First-principles data

Within HISS, Pt2Ni3Al5 (P4/mmm, #123) is found to have a D(E) averaged from about 0.2 eV below to about 0.2 eV above EF of 0.274 states/eV per atom.
W3Al8 (100) (C2/m, #12) (t_film = 13.4 Å) was studied in HSE03, where its D(E) averaged from about 0.2 eV below to about 0.2 eV above EF equals 0.376 states/eV per atom.